Simulation summary

Task: estimate the MEAM (force field) result for a (100) slab of TiCo (Pnma) (7.8 Å film).
Answer: surface energy 2.66 J m-2

Task: estimate the SevenNet-0 (machine-learned potential) result for Pb₃CdSSe₃ (Cm).
Answer: atomic volume 27.7 Å^3/atom

Task: estimate the DD-RSH-CAM result for RbH₂OF (Pnma).
Answer: calculated largest energy gap near the Fermi level 11.55 eV and calculated gap between the highest occupied and lowest unoccupied levels 11.55 eV

Task: estimate the DFT (r2SCAN) result for a neutral vacancy on the N sublattice (V(N)) (site 2 of 2) in orthorhombic BeSiN₂ (32-atom cell).
Answer: net spin magnetic moment per cell 1 Bohr magnetons and largest single-site spin moment (m_max) 0.183 Bohr magnetons

Q: What does vdW-DF2 give for CoNi2Ir (P4/mmm)?
A: The net spin moment is 0.92 μB per atom.

Task: estimate the r²SCAN+D3(BJ)-ATM result for a 2D slab of ZrSSe (Pmn2₁) (2 layers).
Answer: electron affinity 5.19 eV

Task: estimate the DFT (r2SCAN) result for a (112̄0) slab of PtAgBi₂ (P3̄m1) (8.9 Å film).
Answer: mean distance to the closest neighbouring atom 2.781 angstrom, film thickness (nucleus to nucleus) 6.857 angstrom and min. internuclear distance 2.733 angstrom

Task: estimate the DFT (PBEsol) result for a neutral In-on-P antisite defect (In(P)) (site 1 of 3) in In₅GaP₆ (C2) (36-atom cell, from the pure elements) (remark: doubtful: it relaxed to a cell whose proportions differ from the given one's by over 8%).
Answer: ΔEf 2.75 eV

Q: What does DFT (r2SCAN) give for a (101̄1) slab of BaSi₂ (P6/mmm) (17.3 Å film)?
A: The mean distance to the closest neighbouring atom is 2.705 angstrom, the film thickness (nucleus to nucleus) is 15.53 angstrom and the min. internuclear distance is 2.364 angstrom.

Q: What does DFT (r2SCAN) give for a sheet of GaAlSeS (P-3m1) (4 layers)?
A: The electron affinity is 4.39 eV.

Task: estimate the B3LYP result for a neutral vacancy on the Sb sublattice (V(Sb)) (site 1 of 2) in ordered AlP₀.₄Sb₀.₆ (Imm2) (30-atom cell).
Answer: calculated largest energy gap near the Fermi level 0.803 eV, calculated gap between the highest occupied and lowest unoccupied levels 0.803 eV, net spin magnetic moment per cell 0.999 Bohr magnetons and largest single-site spin moment (m_max) 0.149 Bohr magnetons

Task: estimate the PET-MAD-S 1.6 (machine-learned potential) result for Mg₂In₃ (R3̄m).
Answer: min. optical phonon freq. at Γ (imag. as negative) 33.11 cm-1